Computed values

Crystal	Symmetry	System	Functional	Calculated band gap [eV]
cubic Cs2NaCaF6	Fm-3m, #225	pressure: 6 GPa	HSE	0.00
trigonal HfMo3C2N2	P3m1, #156	-	GGA-PBEsol	0.00